At the rev-vdW-DF2 level, an ordered monolayer of the phosphonic acid C11H25O3P (R-PO(OH)2 → RPO3H* + ½ H2, R = undecyl) on bare Cu(111) surface (remark: not checked against measurements; a small difference, which magnifies errors) shows a reaction energy per added molecule (on going from 3.64 to 4.55 per nm², negative if favourable) of -2.2 eV and a reaction energy per added molecule (on going from 4.55 to 5.21 per nm², negative if favourable) of -2.1 eV.